Simulation summary

## SrCaAl4O8 (space group P21), (10-1) surface
r2SCAN results
IP: 6.17 eV

## Ba2Sr(PO4)2(0001) surface (space group R-3m)
r2SCAN results
IP: 4.13 eV

## dolomite-type BaTi(BO3)2 (space group R-3), (10-14) surface
r2SCAN results
IP: 6.17 eV

## RhPS (space group P213), (100) surface
r2SCAN+rVV10 results
IP: 5.29 eV